DFT (LDA) run on ordered CdSe0.2Te0.8 (R3m) (remark: doubtful: it includes the strain energy of another functional's geometry) finished: E_f = -0.38 eV atom⁻¹